DFT (r2SCAN) predicts that an O atom (of a hydroxyl; neighbours Ga at 1.89 Å (which has 4 O), Ga at 1.89 Å (4 O); H at 1.005 Å; 1.0 Å from the defect) at interstitial H (charge +1; as a hydroxyl; nearest metals Ga at 2.4 Å, Zn at 2.6 Å, Ga at 2.6 Å, Ga at 3.1 Å and Zn at 3.1 Å) in InGaZnO4 with an amorphous structure (remark: such values missed their lab check; a learned potential made the glass) has a C_Q (e²qQ/h) of ¹⁷O of 6.94 MHz and an EFG asymmetry parameter η of 0.50.